HSE06 run on Mo₂Ge [P4/nmm, no. 129], using the Ti₂Ge cell parameters finished: electronic density of states near the Fermi level (within about 0.2 eV) = 0.580 states/eV per atom
PBEsol run on ordered Rb₀.₅K₀.₅PF₄ [C2, no. 5] (remark: without LO-TO splitting) finished: highest phonon wavenumber at q = 0 (without LO–TO splitting) = 768 cm-1